A neutral Pd vacancy (site 1 of 5) in ScPd14Ag in P4/mmm (32-atom cell, from the pure elements) was studied in PBEsol, where its defect formation enthalpy ΔHf equals 1.69 eV. Within HSE06, a neutral oxygen monovacancy (4-fold site) in tetragonal barium metatantalate in P4/mmm, #123 (36-atom cell, μi = μi(pure element)) (remark: doubtful: it includes the strain energy of another functional's geometry) is found to have a defect formation enthalpy ΔHf of 6.65 eV. Within OFR2, a neutral gallium monovacancy in tetragonal Ag₉Ga₂Sn in P4/mmm, #123 (24-atom cell, μi = μi(pure element)) (remark: doubtful: it includes the strain energy of another functional's geometry) is found to have a defect formation enthalpy ΔHf of 0.61 eV. Neutral lanthanum on the indium site (site 1 of 2) in orthorhombic CaLaNi₄In₂ in Pmm2, #25 (32-atom cell, μi = μi(pure element)) was studied in HSE06 (remark: doubtful: it includes the strain energy of another functional's geometry), where its defect formation enthalpy ΔHf equals 1.16 eV. Within r2SCAN+rVV10, a neutral zirconium monovacancy (site 2 of 2) in monoclinic Zr₂Ta₂WC₅ in Cm, #8 (30-atom cell, μi = μi(pure element)) is found to have a defect formation enthalpy ΔHf of 6.21 eV. Within HSE06, a neutral strontium monovacancy in tetragonal SrZn₂GeSi in I4mm, #107 (25-atom cell, μi = μi(pure element)) (remark: doubtful: it includes the strain energy of another functional's geometry) is found to have a defect formation enthalpy ΔHf of 2.58 eV. Neutral titanium on the zinc site in tetragonal Ti₂ZnAl in P4/mmm, #123 (32-atom cell, μi = μi(pure element)) was studied in TM (remark: doubtful: it includes the strain energy of another functional's geometry), where its defect formation enthalpy ΔHf equals 0.91 eV. A neutral Zn-on-Nb antisite in Nb2Rh9Zn in P4/mmm (48-atom cell, from the pure elements) was studied in r2SCAN, where its defect formation enthalpy ΔHf equals 1.85 eV.